Computed values

Y2InGe2 (P4/mbm) by DFT-r2SCAN → shortest Ge–Ge distance 2.51 angstrom, closest In–Ge contact distance 2.93 angstrom, closest Y–Ge contact distance 2.96 angstrom
BaSr₂Zn₂Ge₂ (R3̄m) by r²SCAN+rVV10 → closest Zn–Ge contact distance 2.51 angstrom, closest Sr–Ge contact distance 3.30 angstrom, closest Ba–Zn contact distance 3.52 angstrom
Eu2YbSbO6 (P21/c) by DFT-r2SCAN → closest Sb–O contact distance 1.99 angstrom, closest Yb–O contact distance 2.25 angstrom, closest Eu–O contact distance 2.44 angstrom
CuAgZn₆ (P6̄m2) by DFT-r2SCAN → closest Cu–Zn contact distance 2.65 angstrom, shortest Zn–Zn distance 2.66 angstrom, closest Ag–Zn contact distance 2.70 angstrom
Ca₅Sn₃H (I4/mcm) by DFT-r2SCAN → closest Ca–H contact distance 2.38 angstrom, shortest Sn–Sn distance 2.91 angstrom, closest Ca–Sn contact distance 3.22 angstrom
La2PmCuS5 (Cmc21) by DFT-r2SCAN → closest Cu–S contact distance 2.28 angstrom, closest Pm–S contact distance 2.75 angstrom, closest La–S contact distance 2.94 angstrom
Li₂CaEuF₈ (I4̄) by DFT-r2SCAN → closest Li–F contact distance 1.89 angstrom, closest Eu–F contact distance 2.23 angstrom, closest Ca–F contact distance 2.32 angstrom
La₃NiRh₈ (R3̄m) by DFT-r2SCAN → shortest Rh–Rh distance 2.62 angstrom, closest Ni–Rh contact distance 2.65 angstrom, closest La–Rh contact distance 3.04 angstrom
Sc₅Sn₂Sb (I4/mcm) by DFT-r2SCAN → closest Sc–Sn contact distance 2.92 angstrom, closest Sc–Sb contact distance 3.13 angstrom
La₂PdSn₈ (P4/mmm) by DFT-r2SCAN → closest Pd–Sn contact distance 2.85 angstrom, shortest Sn–Sn distance 3.06 angstrom, closest La–Sn contact distance 3.35 angstrom
MgCu₆Ga₆ (Immm) by DFT-r2SCAN → closest Cu–Ga contact distance 2.51 angstrom, shortest Cu–Cu distance 2.52 angstrom, shortest Ga–Ga distance 2.53 angstrom, closest Mg–Ga contact distance 2.89 angstrom
AgCuZrSe₃ (Cmcm) by DFT-r2SCAN → closest Cu–Se contact distance 2.40 angstrom, closest Zr–Se contact distance 2.69 angstrom, closest Ag–Se contact distance 2.94 angstrom
SrCaAuSb (F4̄3m) by r²SCAN+rVV10 → closest Ca–Au contact distance 3.31 angstrom, closest Sr–Au contact distance 3.31 angstrom, closest Sr–Sb contact distance 3.31 angstrom
NaZr2F8 (C2/m) by DFT-r2SCAN → closest Zr–F contact distance 2.16 angstrom, closest Na–F contact distance 2.45 angstrom
Na₃Ca₂OsO₆ (C2/m) by DFT-r2SCAN → closest Os–O contact distance 2.00 angstrom, closest Ca–O contact distance 2.31 angstrom, closest Na–O contact distance 2.34 angstrom
C6H20Cl4N4 (C2/m) by r²SCAN+rVV10 → closest H–N contact distance 1.04 angstrom, closest C–H contact distance 1.09 angstrom, shortest C–C distance 1.34 angstrom, closest H–Cl contact distance 2.14 angstrom
Pt₂NiSn (P4/mmm) by DFT-r2SCAN → closest Pt–Ni contact distance 2.77 angstrom, closest Pt–Sn contact distance 2.77 angstrom
Ba6Au2NS (P21/c) by r²SCAN+rVV10 → closest Ba–N contact distance 2.71 angstrom, closest Ba–S contact distance 3.09 angstrom, closest Ba–Au contact distance 3.29 angstrom
Ba₂BiOsO₆ (R3̄) by DFT-r2SCAN → closest Os–O contact distance 1.97 angstrom, closest Bi–O contact distance 2.31 angstrom, closest Ba–O contact distance 2.77 angstrom
Ca₂Zn₃InAl₄ (P4̄m2) by DFT-r2SCAN → closest Zn–Al contact distance 2.48 angstrom, closest In–Al contact distance 2.71 angstrom, closest Ca–Zn contact distance 3.20 angstrom
CrSn2 (Fddd) by DFT-r2SCAN → closest Cr–Sn contact distance 2.82 angstrom
Ta4Fe3 (P6/mmm) by DFT-r2SCAN → shortest Fe–Fe distance 2.44 angstrom, shortest Ta–Ta distance 2.52 angstrom
dicobalt nitride (P3̄1m) by DFT-r2SCAN → closest Co–N contact distance 1.88 angstrom
Ca₂FeN₂ (Pnma) by DFT-r2SCAN → closest Fe–N contact distance 1.83 angstrom, closest Ca–N contact distance 2.28 angstrom
Rb₄H₂S (I4₁/amd) by r²SCAN+rVV10 → closest Rb–H contact distance 2.96 angstrom, closest Rb–S contact distance 3.20 angstrom
Ni₂O(BO₃) (Pnma) by r²SCAN+U → closest B–O contact distance 1.34 angstrom, closest Ni–O contact distance 1.89 angstrom
Ba₂NiRhZn₆ (R3̄m) by DFT-r2SCAN → closest Ni–Zn contact distance 2.37 angstrom, closest Rh–Zn contact distance 2.46 angstrom, closest Ba–Zn contact distance 3.38 angstrom
Er₂CF₂ (P3̄m1) by DFT-r2SCAN → closest Er–F contact distance 2.35 angstrom, closest Er–C contact distance 2.47 angstrom
Tl2CoMnCl6 (P-1) by r²SCAN+U → closest Co–Cl contact distance 2.45 angstrom, closest Mn–Cl contact distance 2.52 angstrom, closest Tl–Cl contact distance 3.28 angstrom
La₂CoZnC (P4/mmm) by DFT-r2SCAN → closest Co–C contact distance 1.82 angstrom, closest La–C contact distance 2.70 angstrom, closest La–Zn contact distance 3.25 angstrom
NiNpMoO₆ (P3̄1c) by r²SCAN+U → closest Mo–O contact distance 2.03 angstrom, closest Ni–O contact distance 2.06 angstrom, closest Np–O contact distance 2.08 angstrom
Ca3ZnO (Pm-3m) by DFT-r2SCAN → closest Ca–O contact distance 2.40 angstrom, closest Ca–Zn contact distance 3.40 angstrom